## LiMg2MnH6 (Fm-3m)
DFT (r2SCAN) results
V/N: 7.3 A^3/atom

## NbBr4F (I-4)
vdW-DF-cx results
formation energy per atom: -1.31 eV/atom

## CuMgAlCl6 (P1)
hybrid DFT (HSE06) results
computed direct gap Eg^dir: 4.35 eV

## MoMnP (Pnma)
DFT (r2SCAN) results
crystallographic density Dx: 7.92 g/cm³
cohesive energy (E_coh): 4.59 eV/atom
Fermi-level density of states: 0.446 per eV per atom